| crystal | symmetry | case | theory | remark | result | measured |
|---|---|---|---|---|---|---|
| Ba4ZnCuO6 | C2/m | - | PET-OMat-S (machine-learned potential) | - | minimum optical phonon frequency ω$_{min}$ at the Γ point (imaginary modes negative) 75.60 cm-1 | - |
| HfSnGe$_{2}$O$_{8}$ | Pmmm, orthorhombic | - | r2SCAN | - | formation energy from the elements -2.25 eV atom⁻¹ | - |
| NaAlSnTeSe3 | P1 | at 4 GPa | r2SCAN | - | ε$_{s}$ 9.1 | - |
| zinc blende CdSe | F-43m, cubic | +1.5% uniaxial strain along [110] | N12 | without LO-TO splitting | highest optical phonon frequency at Γ 161 cm-1 | unstrained CdSe (zincblende, F-43m): zone-centre TO phonon = 169 cm⁻¹ (300 K) |